ordered Cs₀.₅Rb₀.₅KLu₂P₂O [Amm2]
functional: PBEsol
mixing energy relative to RbKLu₂P₂O and CsKLu₂P₂O in the I4mm structure: 1.638 meV/atom